Simulation summary

Compound  Symmetry  Theory  Average Al-site bond length (6 nearest neighbors) [Å]
Al4SSe5  C2/m, No. 12  r2SCAN  2.553
AlTa3C4  C2/m  r2SCAN  2.180